At the r2SCAN+DMFT at 600 K with a fixed double counting level, Sc3MnCo4Ru4Al4 [P-43m] (double counting: fixed, bands: r2scan, kelvin: 600) (remark: with mostly assumed scattering) shows a paramagnetic PF (DMFT, 600 K) of 0.5 μW/(cm K²) and a paramagnetic DMFT electronic thermal conductivity at 600 K of 23.8 W m-1 K-1. According to r2SCAN, Re7Ir [P-6m2] (wavelength: 633, thickness: 10) has a lowest plasma energy ħω_p over all polarisations of 5.25 eV, an intermediate principal plasma energy normalized to the largest of 0.75, a reflectivity at 633 nm of 54 %, a −ε1/ε2 at 633 nm of 0.00, a L* value of 78 and a color coordinate a* of 0.00. According to r2SCAN+rVV10, 6R-TaS2 [R3m] (remark: the magnetic order is undecided) has a maximum on-site magnetic moment of 0.06 μB, a net magnetization of 0.00 T and an absolute value of the spin polarization at EF of 0.00 %. At the r2SCAN level, Y3GeS2 [P3112] shows a cell volume per atom of 22.7 Å3/atom. At the HSE06 level, GeSiAs2 [R3m] shows a hole Fermi surface complexity factor (HSE06) of 1.8, a hole mass mh along the lowest-mass direction with the HSE06 hybrid functional of 0.11 m0, a HSE06 hole effective mass along the heaviest direction of 0.76 m0, a minimum same-k energy spacing between the topmost valence band and the next near the valence band maximum in HSE06 of 0.79 eV, an assured Nv*K* for holes (HSE06) of 1.8 and an assured hole density-of-states effective mass (HSE06) of 0.39 m0. At the r2SCAN level, OsB4 [P42/nmc] shows a bulk modulus of 341 GPa. At the r2SCAN, with independent particles level, TlSc2InTe3Se [R3m] shows an imaginary refractive index k of the film at 365 nm of 2.18 and a film RI at 365 nm of 3.69. According to Boltzmann equation in r2SCAN, ZnAl2GeN4 [Pmn21] (temperature: 300, grain: 20) has an orientation-averaged phonon thermal conductivity at 300 K from r²SCAN Boltzmann transport calculations of 70.55 W m-1 K-1, a r2SCAN BTE phonon thermal conductivity κph in the direction of poorest heat conduction at 300 K of 62.03 W m-1 K-1, a κL anisotropy (max/min) at 300 K from the r²SCAN phonon BTE of 1.21, a mean relative phonon linewidth at 300 K (BTE, r2SCAN) of 0.44 %, a r2SCAN BTE coherent share of κ_lat at 300 K of 0.22 % and an isotropically averaged lattice contribution to the thermal conductivity for a crystallite size of 20 nm at 300 K (DFT, r2SCAN) of 7.3 W m-1 K-1. According to HSE06, BaIn2Se2 [R-3m] (carriers: both) has a minimum same-k energy spacing between the topmost valence band and the next near the valence band maximum in HSE06 of 2.14 eV and an average effective mass of the heavier carrier (HSE06) of 0.44 m0. According to Boltzmann equation in the hybrid HSE06, LaCu2O4 [C2/c] has a relative coherence contribution to the lattice thermal conductivity at 300 K (HSE06) of 3.00 % and a mean phonon Γ/ω (HSE06, 300 K) of 1.3 %. At the r2SCAN level, Ag2CdSiS4 [I-42m] shows a magnetization M of 0.00 μ_B/atom. According to phonons alone in r2SCAN, at 300 K, Ni2InGa [P63/mmc] (spin-orbit: if heavy) has a phonon-limited electrical resistivity at 300 K (r2SCAN, including any spin-orbit correction) of 7.01 μΩ-cm and an electron mean free path λ at 300 K (r2SCAN, with any SOC correction) of 14.3 nm. At the r2SCAN level, Er2BiThO4 [P4/mmm] shows a cell volume per atom of 17.8 Å3/atom. At the r2SCAN+rVV10 level, Li3SmI6 [C2/m] shows a cell volume per atom of 33.8 Å3/atom. At the HSE06 level, Zr3TiSn4O12 [R3m] shows a total (electronic + ionic) dielectric constant of 28.1. According to r2SCAN+rVV10, the (01-13) facet of Mg2GaSbTe2 [P3m1] has a surface energy per unit area of 0.56 J/m^2.